ErMg₄Sr (I4̄m2) by r²SCAN+SOC (remark: doubtful: it includes the strain energy of another functional's geometry) -> E_mix (ref. Mg₂Sr and Mg₂Er, both Fd3̄m) 28.55 meV per atom